Simulation summary

Calculations on the (112̄0) face of Mg₃SSeTe [No. 156] (4.2 Å slab) with HSE06@PBE yield a calculated Eg (direct) of 3.901 eV.
With PBE0, we obtain for Sb_Te in CdBeSeTe [No. 156] (site fraction 1/9) (remark: doubtful) a cell spin magnetic moment of 1 μ_B.
Calculations on NbMoV₈Si₆ [No. 121] with DFT (PBEsol) yield an average volume per atom of 13.2 Å³/atom.
Calculations on Sb substituting for Bi in IrInBi [F-43m] (1 in 8) with DFT-LDA yield an electronic density of states near the Fermi level (within about 0.4 eV) of 0.469 states/eV per atom.
With r2SCAN meta-GGA, we obtain for Al₆PSb₂As₃ [No. 6] an average volume per atom of 24.5 Å³/atom.
Calculations on the (112̄0) face of hexagonal lanthanum oxysulfide (6.0 Å slab) with DFT (PBEsol) yield a γ_surf of 1.00 J m⁻².
With PBE+D3(BJ), we obtain for a free-standing 2D crystal of H₄MgCdO₄ [No. 12] (2L) a valence band maximum below the vacuum level of 4.10 eV.
Calculations on the (112̄0) face of InGaAsSb [No. 156] (8.6 Å slab) with DFT (PBEsol) yield a valence band maximum below the vacuum level of 4.90 eV.
Calculations on a neutral Na-on-Ni antisite in Na2NiO2 [Immm] (35-atom cell) with r²SCAN+rVV10 yield a cell spin magnetic moment of 1 μ_B and a maximum site-projected spin moment of 0.208 μ_B.
Calculations on fluorite-type AuGa₂ with r2SCAN meta-GGA yield an electronic density of states near the Fermi level (within about 0.4 eV) of 0.302 states/eV per atom.
With r2SCAN meta-GGA, we obtain for the (001) face of B1 aluminum nitride (8.1 Å slab) (remark: doubtful: it includes the strain energy of another functional's geometry) a γ_surf of 1.60 J m⁻².
With RPBE, we obtain for Ir_Os in hexagonal close-packed osmium (site fraction 1/36) (remark: doubtful: it includes the strain energy of another functional's geometry) a ΔE_sub of -0.05 eV.
Calculations on SnGe [R-3m] with PET-OMat-S (machine-learned potential) yield an average volume per atom of 30.4 Å³/atom.
Calculations on AuAg₉In₂ [No. 65] with r2SCAN meta-GGA yield an electronic density of states near the Fermi level (within about 0.4 eV) of 0.277 states/eV per atom.
Calculations on Sn₂Si₃Ge₁₁ [No. 6] with DFT (PBEsol) yield a formation energy per atom of 0.06 eV per atom.
Calculations on the (10-10) surface of Sn2CGe [P63mc] (16.9 Å film) with DFT (PBE) yield an electronic density of states near the Fermi level (within about 0.2 eV) of 0.410 states/eV per atom.